DFT results

Zn₂Hg₂SSe₂Te [Pmm2]
functional: PET-OMAD-S (machine-learned potential)
bulk modulus: 55 GPa

Rb₂MgO₂ [Ibam]
functional: SevenNet-0 (machine-learned potential)
bulk modulus: 32 GPa

SrCa₃N₂F₂ [R3̄m]
functional: PET-MAD-S 1.6 (machine-learned potential)
bulk modulus: 68 GPa

MgCd₃S₂Se₂ [Pm]
functional: HSE
bulk modulus: 54 GPa

Lu₄C₂SSe [P6̄m2]
functional: PET-OMAD-S (machine-learned potential)
bulk modulus: 100 GPa

Co5Al2In [I4/mmm]
functional: GGA-PBEsol
bulk modulus: 179 GPa

HfRe [Pm3̄m]
functional: GGA-PBEsol
bulk modulus: 222 GPa

TiAs₂O₆Cl₂ [P3̄]
functional: r²SCAN+D3(BJ)
bulk modulus: 13 GPa

MoSi3C4 [P3m1]
functional: MACE-MPA-0 (machine-learned potential)
bulk modulus: 190 GPa

BaLa [Cmmm]
functional: HSE
bulk modulus: 16 GPa

Rb₂KCu₃Cl₆ [C2/m]
functional: GGA-PBEsol
bulk modulus: 10 GPa

TaSn₃Se₈ [P2/m]
functional: rVV10
bulk modulus: 34 GPa